Within DD-r²SCAN, the As–vacancy pair in diamond cubic silicon (Fd-3m, no. 227) (ground-state configuration in each charge state) (remark: the spin is unsure) is found to have a trace of the relaxation volume tensor for q = -1, EF at the VBM of -21.1 Å³, a relaxation volume of the defect with charge -1, electron chemical potential at the CBM of -18.4 Å³, a biaxial strain coefficient of the defect formation energy ((001) plane, tensile positive), lowest value over all orientations, charge state -1, Fermi energy at the valence-band edge of 72 meV/%, a largest (most positive) strain derivative of the formation energy among defect orientations, (001) biaxial tension, charge state -1, Fermi level at the valence band maximum of 211 meV/%, a strain sensitivity of the defect formation energy under [110] uniaxial tensile stress, signed minimum over orientations (q = -1, Fermi level at VBM) of 8 meV/% and a maximum strain derivative of the defect formation energy over orientations, uniaxial tension along [110], charge state -1, Fermi level at the VBM of 190 meV/%.
Sn on Hf's site next to a vacancy of O in monoclinic HfO2 (P21/c) (in its lowest form at each charge) was studied in DFT (r2SCAN) (remark: not checked against measurements), where its trace of the relaxation volume tensor for q = +2, EF at the VBM equals -0.3 Å³, its relaxation volume of the defect with charge +2, electron chemical potential at the CBM equals 1.5 Å³, its dE_f/dε_∥ ((001) biaxial strain, tension positive, charge state +2, EF = E_VBM) equals 31 meV/% and its formation energy change per unit tensile strain under [100] uniaxial stress, q = +2, EF at the valence band maximum equals 42 meV/%.